Compound & Space group & Method & Calculated bandgap [eV] & measured \\
\hline
KBiO$_3$ & R-3c, #167 & HSE06 hybrid DFT & 2.67 & KBiO3 (phase not stated): band gap = 2.04 eV \\